Simulation summary

crystal  case  theory  remark  stable charge with the Fermi level at the VBM of amorphous ZrO2 [e]  stable charge with the Fermi level at the CBM of amorphous ZrO2 [e]
H interstitial near the amorphous ZrO<sub>2</sub>/amorphous SiO<sub>2</sub> interface  0.8 Å from interface 1 in a-SiO<sub>2</sub>, bonded to 1 O for q = +1 and to 1 Zr for q = -1  TASK  one site in one model; shallow levels aren't counted; includes a wider rearrangement of the stack; its depth differs with its charge  1  -1
O vacancy near the amorphous ZrO<sub>2</sub>/amorphous Al<sub>2</sub>O<sub>3</sub> interface  at a depth of 1.1 Å in amorphous Al<sub>2</sub>O<sub>3</sub> from interface 2, with 2 Al and 1 Zr nearest neighbors  HISS  one site in one model; shallow levels aren't counted; a lower structure may be missing  2  0.00